compound  symmetry  method  result
Ca2RuN2  C2/m  DFT-r2SCAN  PDOS(E_F) of calcium 3d orbitals per eV per atom of Ca 0.22; PDOS(E_F) of ruthenium 4d orbitals per eV per atom of Ru 0.76; PDOS(E_F) of nitrogen 2p orbitals per eV per atom of N 0.28
Ag4Zn2F9  C2/c  DFT-r2SCAN  PDOS(E_F) of silver 4d orbitals per eV per atom of Ag 1.29; PDOS(E_F) of zinc 3d orbitals per eV per atom of Zn 0.032; PDOS(E_F) of fluorine 2p orbitals per eV per atom of F 0.23
MnVTe4  P2/m  r2SCAN+rVV10  PDOS(E_F) of manganese 3d orbitals per eV per atom of Mn 0.15; PDOS(E_F) of vanadium 3d orbitals per eV per atom of V 0.75; PDOS(E_F) of tellurium 5s orbitals per eV per atom of Te 0.009; PDOS(E_F) of tellurium 5p orbitals per eV per atom of Te 0.31
Co₂TaSe₃  P2₁/m, monoclinic  r2SCAN+rVV10  PDOS(E_F) of cobalt 3d orbitals per eV per atom of Co 0.058; PDOS(E_F) of tantalum 5d orbitals per eV per atom of Ta 0.061; PDOS(E_F) of selenium 4p orbitals per eV per atom of Se 0.025
Sr₄PtCu₃  Pmm2, orthorhombic  DFT-r2SCAN  PDOS(E_F) of strontium 4d orbitals per eV per atom of Sr 0.47; PDOS(E_F) of platinum 5d orbitals per eV per atom of Pt 0.12; PDOS(E_F) of copper 3d orbitals per eV per atom of Cu 0.056
TiTa₃Ru₄  Pmmm, orthorhombic  DFT-r2SCAN  PDOS(E_F) of titanium 3d orbitals per eV per atom of Ti 0.71; PDOS(E_F) of tantalum 5d orbitals per eV per atom of Ta 0.97; PDOS(E_F) of ruthenium 4d orbitals per eV per atom of Ru 0.67
Hf2Zn2Sn  Cmmm  DFT-r2SCAN  PDOS(E_F) of hafnium 5d orbitals per eV per atom of Hf 0.81; PDOS(E_F) of zinc 3d orbitals per eV per atom of Zn 0.018; PDOS(E_F) of tin 5s orbitals per eV per atom of Sn 0.023; PDOS(E_F) of tin 5p orbitals per eV per atom of Sn 0.11
Sc4SnBiN2  P-6m2  DFT-r2SCAN  PDOS(E_F) of scandium 3d orbitals per eV per atom of Sc 0.78; PDOS(E_F) of tin 5s orbitals per eV per atom of Sn 0.018; PDOS(E_F) of tin 5p orbitals per eV per atom of Sn 0.17; PDOS(E_F) of bismuth 6s orbitals per eV per atom of Bi 0.024; PDOS(E_F) of bismuth 6p orbitals per eV per atom of Bi 0.45; PDOS(E_F) of nitrogen 2p orbitals per eV per atom of N 0.045
YScPt₄Si₂  Amm2, orthorhombic  DFT-r2SCAN  PDOS(E_F) of yttrium 4d orbitals per eV per atom of Y 0.27; PDOS(E_F) of scandium 3d orbitals per eV per atom of Sc 0.37; PDOS(E_F) of platinum 5d orbitals per eV per atom of Pt 0.13; PDOS(E_F) of silicon 3p orbitals per eV per atom of Si 0.29
Ba₈PtIn₂  C2/m, monoclinic  DFT-r2SCAN  PDOS(E_F) of barium 5d orbitals per eV per atom of Ba 0.67; PDOS(E_F) of platinum 5d orbitals per eV per atom of Pt 0.10; PDOS(E_F) of indium 5s orbitals per eV per atom of In 0.018; PDOS(E_F) of indium 5p orbitals per eV per atom of In 0.58
PuNiAs  P6₃/mmc, hexagonal  DFT-r2SCAN  PDOS(E_F) of plutonium 6d orbitals per eV per atom of Pu 0.18; PDOS(E_F) of plutonium 5f orbitals per eV per atom of Pu 0.66; PDOS(E_F) of nickel 3d orbitals per eV per atom of Ni 0.11; PDOS(E_F) of arsenic 4s orbitals per eV per atom of As 0.001; PDOS(E_F) of arsenic 4p orbitals per eV per atom of As 0.076
MgZrZn  P4mm, tetragonal  DFT-r2SCAN  PDOS(E_F) of zirconium 4d orbitals per eV per atom of Zr 1.16; PDOS(E_F) of zinc 3d orbitals per eV per atom of Zn 0.014